First-principles data

the Σ5 (310)[001] symmetric tilt grain boundary in CsCl-type NiAl (tension normal to the boundary at 0 K, lateral lattice fixed, 112-site bicrystal, minimum width 5.7 Å, boundary spacing 13 Å, 450 eV cutoff) was studied in DFT-r2SCAN (remark: not checked against measurements; usually a few % past an instability), where its ideal strength in tension, taken as the highest normal stress equals 21.2 GPa.
V2AlC (P63/mmc) (MAX-phase structure, in tension along [2-1-10], other stresses relaxed) was studied in RPBE (remark: the same calculation in r2SCAN missed its lab check; in r2SCAN an instability sets in before the peak), where its ideal tensile strength (ITS, first local maximum in true stress) equals 30.8 GPa.
Within DFT-PBEsol, an fcc Cu bicrystal with substitutional Cl at its Σ5 (210)[001] symmetric tilt boundary (Cl boundary coverage Γ = 1/(0.14 nm²), extension normal to the boundary at 0 K with the in-plane lattice clamped, bicrystal with 30 sites, least width 3.6 Å and 12 Å between adjacent boundaries) (remark: not checked against measurements; a rearranged structure's, as it gave way in part first, so it may depend much on the loading steps; usually a few % past an instability) is found to have an ideal strength in tension, taken as the highest normal stress of 15.0 GPa.
Within RPBE, PdSi (Pnma) (MnP-type structure, axes b < a < c, in tension along [010], other stresses relaxed) (remark: the same calculation in r2SCAN missed its lab check; in r2SCAN an instability sets in before the peak) is found to have an ideal tensile strength (ITS, first local maximum in true stress) of 12.2 GPa.
titanium disilicide (P6222) (C40 phase, under uniaxial tensile stress along [2-1-10]) was studied in DFT-r2SCAN (remark: this method missed its lab check), where its ideal tensile strength (ITS, first local maximum in true stress) equals 24.6 GPa and its σ_ideal/E equals 0.076.
Within DFT-r2SCAN, beryllium telluride (F-43m) ([110] tensile deformation with full transverse and shear relaxation) (remark: this method missed its lab check) is found to have an ideal tensile strength (ITS, first local maximum in true stress) of 11.7 GPa and a σ_ideal/E of 0.109.
Within DFT-r2SCAN, strontium difluoride (Fm-3m) (CaF2-type, under uniaxial tensile stress along [111]) (remark: this method missed its lab check) is found to have an ideal tensile strength (ITS, first local maximum in true stress) of 7.15 GPa and a σ_ideal/E of 0.083.
gallium(III) antimonide (F-43m) (relaxed [111] tensile loading at a fixed hydrostatic pressure of 4 GPa, with the pressurized crystal as the stress and strain reference) was studied in DFT-PBEsol (remark: not checked against measurements), where its ideal tensile strength (ITS, first local maximum in true stress) equals 13.6 GPa and its nominal tensile strain at the stress maximum equals 20 %.
Within DFT-r2SCAN, fcc Ag, Σ3 (111)[1-10] symmetric tilt GB (tension normal to the boundary at 0 K, lateral lattice fixed, 12-site bicrystal, minimum width 2.9 Å, boundary spacing 14 Å, 450 eV cutoff) (remark: not checked against measurements; usually a few % past an instability) is found to have an ideal strength in tension, taken as the highest normal stress of 13.1 GPa.
A periodically ordered alloy containing 1 Nb_W per 16 W lattice sites in wolfram (Im-3m) (uncharged W15Nb ordered cell, symmetry Pm-3m, pulled along [100] under uniaxial stress) was studied in DFT-PBEsol (remark: not checked against measurements; earlier instabilities weren't tested), where its ideal tensile strength (ITS, first local maximum in true stress) equals 30.2 GPa and its nominal tensile strain at the stress maximum equals 15 %.
the Σ5 (310) symmetric tilt grain boundary about [001] in f.c.c. Ir (tension normal to the boundary at 0 K, lateral lattice fixed, 44-site bicrystal, minimum width 3.9 Å, boundary spacing 14 Å, 450 eV cutoff) was studied in DFT-PBEsol (remark: not checked against measurements; usually a few % past an instability), where its ideal strength in tension, taken as the highest normal stress equals 38.1 GPa.
boron nitride (P63mc) (wurtzite-type, stretched along [2-1-10] with transverse and shear stresses relaxed to zero) was studied in DFT-PBEsol (remark: the same calculation in r2SCAN missed its lab check; in r2SCAN an instability sets in before the peak), where its ideal tensile strength (ITS, first local maximum in true stress) equals 96.0 GPa.